RbS2Tm(10-11) surface in #166, outermost layer half a layer of Rb, subsurface S; r²SCAN+rVV10 (remark: 4f levels left out); direction-averaged surface stress (tensile positive): 0.5 N/m
AgNbRb2S4(001) surface in #70, outermost layer Rb, subsurface 2 S; r²SCAN+rVV10; direction-averaged surface stress (tensile positive): 0.1 N/m